## Hf5N4 (space group R-3m), interstitial B
r²SCAN results
interstitial boron binding energy: 1.93 eV
ΔV_rel(B_i): 6.6 Å3
B-induced change in net cell magnetic moment (one atom added): 0.00 μB

## La2MgRuO6 (space group R-3), interstitial B
r²SCAN results
interstitial boron binding energy: -0.53 eV
ΔV_rel(B_i): 17.6 Å3
B-induced change in net cell magnetic moment (one atom added): -3 μB

## monoclinic NbZr₅C₅ (space group C2/m, No. 12), B at an interstitial site
r²SCAN results
interstitial boron binding energy: 1.30 eV
ΔV_rel(B_i): 3.8 Å3
B-induced change in net cell magnetic moment (one atom added): 0.00 μB

## hexagonal InGdO₃ (space group P6₃cm, No. 185), B at an interstitial site
r²SCAN results
remark: may include the filling of a band
interstitial boron binding energy: -1.65 eV

## trigonal Zr₆N (space group P3̄1m, No. 162), B at an interstitial site
r²SCAN results
interstitial boron binding energy: 0.64 eV
ΔV_rel(B_i): 9.5 Å3
B-induced change in net cell magnetic moment (one atom added): 0.00 μB

## rhombohedral V₃N₂ (space group R3̄c, No. 167), B at an interstitial site
r²SCAN results
interstitial boron binding energy: -1.20 eV
ΔV_rel(B_i): 5.2 Å3
B-induced change in net cell magnetic moment (one atom added): 0.00 μB

## HfNb2C2 (space group Immm), interstitial B
r²SCAN results
interstitial boron binding energy: 1.07 eV
ΔV_rel(B_i): 1.1 Å3
B-induced change in net cell magnetic moment (one atom added): 0.00 μB

## tetragonal Cu₄Zr₃Ge₆ (space group I4/mmm, No. 139), B at an interstitial site
r²SCAN results
interstitial boron binding energy: -2.06 eV
ΔV_rel(B_i): 4.8 Å3
B-induced change in net cell magnetic moment (one atom added): 0.00 μB

## orthorhombic Ta₂ZrC (space group Cmmm, No. 65), B at an interstitial site
r²SCAN results
interstitial boron binding energy: 0.14 eV
ΔV_rel(B_i): 9.2 Å3
B-induced change in net cell magnetic moment (one atom added): 0.00 μB

## Ruddlesden-Popper ZrBa₂O₄, B at an interstitial site
r²SCAN results
remark: with one O atom pushed out of its site
interstitial boron binding energy: -3.11 eV
ΔV_rel(B_i): 18.1 Å3

## cubic Zn₇Mo (space group Fm3̄m, No. 225), B at an interstitial site
r²SCAN results
remark: sensitive to the k-mesh
interstitial boron binding energy: -1.09 eV

## Nb2O3 (space group C2/c), interstitial B
r²SCAN results
interstitial boron binding energy: -2.97 eV
ΔV_rel(B_i): 8.7 Å3
B-induced change in net cell magnetic moment (one atom added): 0.00 μB

## cubic In₈As₇P (space group F4̄3m, No. 216), B at an interstitial site
r2SCAN+rVV10 results
remark: with the framework broken
interstitial boron binding energy: -3.82 eV

## MgZr2N (space group R-3m), interstitial B
r²SCAN results
remark: with one N atom pushed out of its site, with the framework broken
interstitial boron binding energy: 0.32 eV

## monoclinic Zr₅HfN₄ (space group C2/m, No. 12), B at an interstitial site
r²SCAN results
interstitial boron binding energy: 1.79 eV
ΔV_rel(B_i): 5.4 Å3
B-induced change in net cell magnetic moment (one atom added): 0.00 μB

## CdZn4Te4Se (space group Imm2), interstitial B
r2SCAN+rVV10 results
interstitial boron binding energy: -3.96 eV
ΔV_rel(B_i): 19.9 Å3
B-induced change in net cell magnetic moment (one atom added): 1 μB

## full-Heusler SnMnCo₂, B at an interstitial site
r²SCAN results
remark: sensitive to the k-mesh
interstitial boron binding energy: -1.55 eV

## orthorhombic HfAs₂ (space group Pnma, No. 62), B at an interstitial site
r²SCAN results
interstitial boron binding energy: -2.40 eV
ΔV_rel(B_i): 14.3 Å3
B-induced change in net cell magnetic moment (one atom added): 0.00 μB

## triclinic Gd₄CaO₇ (space group P1̄, No. 2), B at an interstitial site
r²SCAN results
interstitial boron binding energy: -4.04 eV
ΔV_rel(B_i): 6.9 Å3
B-induced change in net cell magnetic moment (one atom added): 1 μB

## monoclinic Pt₇Ti₃ (space group C2/m, No. 12), B at an interstitial site
r²SCAN results
interstitial boron binding energy: -1.16 eV
ΔV_rel(B_i): 8.5 Å3
B-induced change in net cell magnetic moment (one atom added): 0.00 μB

## spinel Co₃S₄, B at an interstitial site
r²SCAN results
interstitial boron binding energy: -1.03 eV
ΔV_rel(B_i): 4.7 Å3
B-induced change in net cell magnetic moment (one atom added): 1 μB

## trigonal Co₂Mn (space group P3̄m1, No. 164), B at an interstitial site
r²SCAN results
interstitial boron binding energy: -0.86 eV
ΔV_rel(B_i): 8.7 Å3
B-induced change in net cell magnetic moment (one atom added): -0.74 μB

## orthorhombic Ta₂HfC₂ (space group Immm, No. 71), B at an interstitial site
r²SCAN results
interstitial boron binding energy: 1.23 eV
ΔV_rel(B_i): 1.6 Å3
B-induced change in net cell magnetic moment (one atom added): 0.00 μB

## tetragonal In₄BiTe₃ (space group I4/mmm, No. 139), B at an interstitial site
r2SCAN+rVV10 results
interstitial boron binding energy: -2.65 eV
ΔV_rel(B_i): 23.5 Å3
B-induced change in net cell magnetic moment (one atom added): 0.00 μB